Simulation summary

r2SCAN+rVV10 predicts that CsSrAcBr6 (No. 163) has an average QTAIM atomic volume of Cs of 40.7 Å3, an average QTAIM atomic volume of Sr of 19.6 Å3, an average QTAIM atomic volume of Ac of 25.8 Å3 and an average QTAIM atomic volume of Br of 46.8 Å3.

r2SCAN gives Ca2LuSe3 (No. 164) a theoretical energy band gap of 0.00 eV.

r2SCAN gives LiSrSnN (No. 107) an unscreened Drude plasma frequency ħω_p of 4.36 eV, a smallest eigenvalue of the unscreened plasma frequency tensor of 1.52 eV, a lowest plasmon excitation energy of 2.13 eV, a transparency bandwidth above the plasmon resonance of 0.00 eV, an opaque-surface solar absorptance α_sol of 50 % and a light transmittance τ_v of a 10 nm layer of 61 %.

r2SCAN gives Ti4SnBiN2 (No. 187) a ρλ along the worst axis of 31.8 ×10⁻¹⁶ Ω m².

r2SCAN+rVV10 gives PbLaInCl6 (No. 163) an energy separation between the two highest valence bands of 0.00 eV.

r2SCAN gives Zr3RuB7 (No. 63) a reflectivity for light of wavelength 450 nm of 46 %, a reflectivity for light of wavelength 550 nm of 48 %, a reflectivity for light of wavelength 633 nm of 50 % and a reflectivity for light of wavelength 650 nm of 50 %.

r2SCAN gives Sr4GaBi (C2/c) a ρλ along the worst axis of 267 ×10⁻¹⁶ Ω m² and a current spin polarization of -3 %.

r2SCAN+rVV10 gives TaMoSe4 (No. 187) a reflectivity for light of wavelength 450 nm of 41 %, a reflectivity for light of wavelength 550 nm of 37 %, a reflectivity for light of wavelength 633 nm of 35 % and a reflectivity for light of wavelength 650 nm of 35 %.